1. Ca2Pt3CuSi4 (space group P-4m2): PBEsol+SOC superconducting energy gap 0.15 meV, superconducting gap spread 45 %, London penetration depth λL 54 nm, coherence length in the superconducting state 540 nm, renormalized Sommerfeld coefficient γ0(1 + λep) 14 mJ/(K² mol of formula units), spin-summed density of states at the Fermi energy 0.38 per eV per atom
2. Sr3CrN3 (space group P6_3/m, hexagonal): HSE06+SOC Sa (undoped, 300 K) -13 μV K⁻¹, Sa (undoped, 600 K) -25 μV K⁻¹, Sa (undoped, 900 K) -37 μV K⁻¹, Seebeck tensor component Scc at 300 K without doping -6 μV K⁻¹, Seebeck tensor component Scc at 600 K without doping -9 μV K⁻¹, Seebeck tensor component Scc at 900 K without doping -10 μV K⁻¹
3. Ag2Al2Se3S (space group C2): r²SCAN average linear coefficient of thermal expansion (CTE) at 100 K 2.6 ppm/°C, average linear coefficient of thermal expansion (CTE) at 200 K 5.3 ppm/°C, average linear coefficient of thermal expansion (CTE) at 300 K 6.3 ppm/°C, average linear coefficient of thermal expansion (CTE) at 400 K 6.7 ppm/°C, average linear coefficient of thermal expansion (CTE) at 500 K 6.9 ppm/°C, average linear coefficient of thermal expansion (CTE) at 700 K 7.1 ppm/°C
4. ScSe3 (space group Cmcm, orthorhombic): r2SCAN+rVV10 rms atomic displacement of scandium per Cartesian direction at 298 K 0.089 angstrom, rms atomic displacement of selenium per Cartesian direction at 298 K 0.093 angstrom
5. NiGa2S4 (space group P-3m1), at 600 K: r2SCAN+rVV10 phonon frequency at which cumulative κ_lat reaches 50% of the total 64 cm⁻¹, phonon frequency at which cumulative κ_lat reaches 90% of the total 124 cm⁻¹
6. BaSr3Sb2O (space group I4mm), at 600 K: r2SCAN+rVV10 median speed of heat-carrying phonons along the highest-κ direction 1.7 km s⁻¹, median τ of heat-carrying phonons along the κ_max direction 4.7 ps
7. samarium orthoniobate (SmNbO4) (space group C2/c, monoclinic), at 300 K: r²SCAN a-axis phonon thermal conductivity κph 4.4 W/mK, b-direction phonon thermal conductivity kph 3.4 W/mK, lattice thermal conductivity along [001] 4.5 W/mK
8. stannite copper cadmium germanium selenide, positive charge carriers (holes): r2SCAN+SOC (remark: The undoped crystal's own electrons and holes change the coefficient by 10 μV/K or more up to 10¹⁹ per cm³ at 300 K, up to 10¹⁹ at 600 K and up to 10²⁰ at 900 K, and the second set's often at heavier doping and lower temperature too. Those values, of which some even have their sign reversed, hang on the gap, and on giving electrons and holes the same relaxation time. r2SCAN usually makes a gap too narrow. HSE06 gives these bands a gap of 0.82 eV) highest power factor normalised by the relaxation time at 300 K with a Seebeck coefficient of magnitude no less than 100 microvolts per K 13 ×10¹⁰ W/(m K² s)
9. SrSb2O4 (space group C2/m, monoclinic): r2SCAN+rVV10 average on-site IFC (Sr) 118 N/m, average on-site IFC (Sb) 317 N/m, average on-site IFC (O) 183 N/m
10. NaMgSb (space group P4/nmm, tetragonal): HSE06+SOC S_undoped(900 K) with DOS scattering -180 μV K⁻¹
11. MgSi(BO3)2 (space group R-3, rhombohedral), at 300 K: r²SCAN cubic anharmonic force as a percentage of the harmonic force at classical thermal displacements 11, percent 4-phonon contribution to τ⁻¹ of heat-carrying phonons 4, off-diagonal contribution to lattice thermal conductivity in percent 1
12. SrMgTe2 (space group R-3m, rhombohedral): HSE high-frequency relative permittivity 6.39, refractive index 2.53, linear birefringence 0.015, sub-gap reflectivity R 0.188, αel 19.2 Å³ per formula unit